Simulation summary

[rev-vdW-DF2//r2SCAN+rVV10] dimerized Si₀.₅Ge₀.₅(100) (2×1) with one Cl at each end of every dimer, after O adsorption at an areal density of 13.1 atoms per nm², removal of one surface atom as GeO(g), surface area of 1.23 nm² per cell (remark: not checked against measurements; a rebuilt layer, which a real surface needn't reach; an upper bound; one random arrangement of the alloy): minimum removal energy over the sites sampled, any ligands coming from the surface = 4.07 eV
[RPBE//r2SCAN+rVV10] Si(110), with one H on each top Si atom, after replacing 2.4 H per nm² by Br, removal of one surface atom as SiBr2(g), 1.25 nm² cell (remark: not checked against measurements; an upper bound): minimum removal energy over the sites sampled, any ligands coming from the surface = 3.93 eV
[HSE06//r2SCAN+rVV10] initially bare Ge(100), with buckled dimers (p(2×2)), after adsorbing 1.6 Cl per nm², removal of one surface atom as GeCl2(g), 1.28 nm² cell (remark: not checked against measurements; an upper bound): minimum removal energy over the sites sampled, any ligands coming from the surface = 3.48 eV
[rev-vdW-DF2//r2SCAN+rVV10] initially bare Cu(111), after adsorbing 4.6 H per nm², removal of one surface atom as Cu(g), 0.66 nm² cell (remark: not checked against measurements; an upper bound): minimum removal energy over the sites sampled, any ligands coming from the surface = 4.29 eV
[rev-vdW-DF2//r2SCAN+rVV10] hydroxylated anatase-phase TiO₂(001), 4.7 terminal OH per nm², after adsorbing 6.2 HCl per nm², removal of one surface atom as H2O(g), surface area of 1.28 nm² per cell (remark: not checked against measurements; an upper bound): minimum removal energy over the sites sampled, any ligands coming from the surface = 0.63 eV
[r2SCAN+rVV10] initially bare Ru(0001), after adsorbing 15.9 O per nm², removal of one surface atom as RuO3(g), 0.76 nm² cell (remark: not checked against measurements; an upper bound): minimum removal energy over the sites sampled, any ligands coming from the surface = 6.38 eV
[rev-vdW-DF2//r2SCAN+rVV10] OH-terminated a-Ta₂O₅ with 4.7 HF/nm² adsorbed (rearranged structure), removal of one surface atom as H2O(g), surface area of 1.27 nm² per cell (remark: not checked against measurements; a rebuilt layer, which a real surface needn't reach; an upper bound; one patch of a glass that a learned potential made): minimum removal energy over the sites sampled, any ligands coming from the surface = 0.87 eV
[r2SCAN+rVV10] hydroxylated wurtzite ZnO(0001) with 5.6 bridging OH per nm², after adsorbing 3.7 HF per nm², removal of one surface atom as ZnF2(g), surface area of 1.08 nm² per cell (remark: not checked against measurements; a rebuilt layer, which a real surface needn't reach; an upper bound; the polar slab has an unscreened field): minimum removal energy over the sites sampled, any ligands coming from the surface = 4.67 eV